DFT-r2SCAN run on BeSiS in Pnma finished: density = 2.32 g/cm³, energy above competing phases = 325 meV/atom, cohesive energy = 4.30 eV/atom
DFT-r2SCAN run on β-Sn-type indium monoantimonide finished: density = 7.12 g/cm³, energy above competing phases = 212 meV/atom, cohesive energy = 2.51 eV/atom, states at Fermi level = 0.38 per eV per atom [measured: InSb (F-43m): density 5.77 g/cm³ (300 K), cohesive energy 523 kJ/mol, or 2.71 eV per atom (298 K, enthalpy of atomization at 25 C)]
r2SCAN+rVV10 run on NaI in Fm-3m finished: density = 3.80 g/cm³, energy above competing phases = -795 meV/atom, cohesive energy = 2.77 eV/atom [measured: density 3.67 g/cm³ (nominal density), cohesive energy 121 kcal/mol (heat of vaporization)]
DFT-PBEsol run on barium thiocyanate in Pnnm, no. 58 finished: density = 2.66 g/cm³
DFT-r2SCAN run on LiNb2S4 in P-3m1, no. 164 finished: density = 4.29 g/cm³, energy above competing phases = 29 meV/atom, cohesive energy = 5.14 eV/atom, states at Fermi level = 0.40 per eV per atom
r2SCAN+rVV10 run on RbUCl6 in R-3 finished: density = 3.82 g/cm³, energy above competing phases = -74 meV/atom, cohesive energy = 3.99 eV/atom
DFT-PBE run on Sn2TeS in Pmn21 finished: density = 5.52 g/cm³, energy above competing phases = 43 meV/atom, cohesive energy = 3.28 eV/atom
DFT-PBEsol run on ThCoSi in I41md, no. 109 finished: density = 9.49 g/cm³, states at Fermi level = 0.94 per eV per atom
r2SCAN+rVV10 run on ordered Na0.75Li0.25GaTe2 in P-4, no. 81 finished: density = 4.40 g/cm³, energy above competing phases = 31 meV/atom, cohesive energy = 3.00 eV/atom
DFT-r2SCAN run on Li4Ti11B6O12 in P-62m, no. 189 finished: density = 4.61 g/cm³, energy above competing phases = 4 meV/atom, cohesive energy = 6.28 eV/atom, states at Fermi level = 0.16 per eV per atom
DFT-PBEsol run on CrB-type HfAl finished: density = 9.22 g/cm³, states at Fermi level = 0.55 per eV per atom [measured: density 8.97 g/cm³ (Bf type, powder, directly measured density)]
rev-vdW-DF2 run on Bi2GeTe4 in R3m, no. 160 finished: density = 7.27 g/cm³ [measured: Bi2GeTe4 (hexagonal, R-3m): density 7.54 g/cm³ (experimental density)]
DFT-r2SCAN run on BaCdSbH in P-3m1, no. 164 finished: density = 5.84 g/cm³, energy above competing phases = 14 meV/atom, cohesive energy = 2.75 eV/atom
r2SCAN+rVV10 run on Sc2Ir6C in Fm-3m, no. 225 finished: density = 16.52 g/cm³, energy above competing phases = -83 meV/atom, cohesive energy = 7.47 eV/atom, states at Fermi level = 0.32 per eV per atom
DFT-r2SCAN run on β-mercury diiodate finished: density = 6.29 g/cm³, energy above competing phases = 21 meV/atom, cohesive energy = 2.54 eV/atom
r2SCAN+rVV10 run on CsBr4Cl in Cmcm, no. 63 finished: density = 3.75 g/cm³, energy above competing phases = 24 meV/atom, cohesive energy = 2.13 eV/atom